Within r2SCAN meta-GGA, Ir3FeHf4 (#139) is found to have an E_f of -0.81 eV/atom.
Within r2SCAN meta-GGA, the random-alloy phase of (Sc0.25Lu0.75)2O3 (#206) is found to have an E_f of -3.85 eV/atom.
Cd3MgTe4 (#121) was studied in r2SCAN+rVV10, where its E_f equals -0.64 eV/atom.
The random-alloy phase of CoRhMnAl (#225) was studied in r2SCAN meta-GGA, where its E_f equals -0.58 eV/atom.
The random-alloy phase of ZnSn(As0.625P0.375)2 (#122) was studied in r2SCAN+rVV10, where its E_f equals -0.25 eV/atom.
Within r2SCAN meta-GGA, the random-alloy phase of Ta2.25V0.75B2 (#127) is found to have an E_f of -0.71 eV/atom.
Within r2SCAN meta-GGA, a random alloy of NbSbO5 (C2/c) is found to have an E_f of -2.17 eV/atom.
Within r2SCAN meta-GGA, the random-alloy phase of Al2.5Bi1.5C3 (#166) (remark: The cell didn't keep the structure that is given, since its atoms moved up to 2.0 Å from their sites and it was strained by 6%, so its values are those of a distorted form) is found to have an E_f of 0.56 eV/atom.
Within r2SCAN+rVV10, Sn3CdCs2Se8 (#19) is found to have an E_f of -0.79 eV/atom.
Sc3AsSe2 (#71) was studied in r2SCAN meta-GGA, where its E_f equals -1.78 eV/atom.
A random alloy of Al0.631Ga0.369P (F-43m) was studied in r2SCAN meta-GGA, where its E_f equals -0.66 eV/atom.
europium oxyiodide (EuOI) (#129) was studied in r2SCAN+rVV10, where its E_f equals -2.54 eV/atom.
Within r2SCAN meta-GGA, the random-alloy phase of Zr(O0.9375Te0.0625)2 (#14) (remark: The cell didn't keep the structure that is given, since its atoms moved up to 1.7 Å from their sites, so its values are those of a distorted form) is found to have an E_f of -3.43 eV/atom.
Within r2SCAN+rVV10, IrSr4 (#64) is found to have an E_f of -0.12 eV/atom.
PtMnSb (#216) was studied in r2SCAN meta-GGA, where its E_f equals -0.61 eV/atom.
orthorhombic LaTiO3 (Pnma) was studied in r2SCAN+U, where its E_f equals -3.58 eV/atom.
Within r2SCAN meta-GGA, the random-alloy phase of (In0.75Gd0.25)2O3 (#206) is found to have an E_f of -2.29 eV/atom.
The random-alloy phase of Co2Mn0.25V0.75Al (#225) was studied in r2SCAN meta-GGA, where its E_f equals -0.43 eV/atom.
ruthenium diselenide (RuSe2) (#11) was studied in r2SCAN+rVV10, where its E_f equals -0.41 eV/atom. Experimentally, RuSe2 (Pa-3) has a formation enthalpy of -38.6 kcal/mol (298 K).
A random alloy of Cu2Cd0.5Zn0.5GeTe4 (I-42m) was studied in r2SCAN+rVV10, where its E_f equals -0.20 eV/atom.
The random-alloy phase of Cu2ZnGe0.875Sn0.125S4 (#121) was studied in r2SCAN meta-GGA, where its E_f equals -0.56 eV/atom.
The random-alloy phase of Ca0.875Sr0.125V4O9 (#85) was studied in r2SCAN+U, where its E_f equals -2.65 eV/atom.
Within r2SCAN meta-GGA, rock-salt TaC (Fm-3m) is found to have an E_f of -0.69 eV/atom. In experiments on it, the formation enthalpy is -142 kJ/mol (298 K).
Within r2SCAN meta-GGA, the random-alloy phase of Pt0.5Pd0.5S (#84) is found to have an E_f of -0.49 eV/atom.
Within r2SCAN+rVV10, BeTlBr3 (#12) is found to have an E_f of -1.09 eV/atom.
Within r2SCAN meta-GGA, the random-alloy phase of Ir0.492Co0.508 (#225) is found to have an E_f of 0.06 eV/atom.
Sc4CON2 (#139) was studied in r2SCAN meta-GGA, where its E_f equals -2.16 eV/atom.
Nb5Ge3B (P63/mcm) was studied in r2SCAN meta-GGA, where its E_f equals -0.63 eV/atom.
IrMn2Ba3O9 (#166) was studied in r2SCAN meta-GGA, where its E_f equals -2.33 eV/atom.
monoclinic silicon arsenide (#12) was studied in r2SCAN+rVV10, where its E_f equals -0.11 eV/atom.
A random alloy of ZnSn0.625Si0.375P2 (I-42d) was studied in r2SCAN meta-GGA, where its E_f equals -0.31 eV/atom.
chalcopyrite InGaP2 (I-42d) was studied in r2SCAN meta-GGA, where its E_f equals -0.44 eV/atom.